First-principles data

Task: estimate the r2SCAN meta-GGA result for the (001) surface of BaAu2Sn2 (space group P4/nmm) (ending in Ba over Sn).
Answer: electron work function 1.9 eV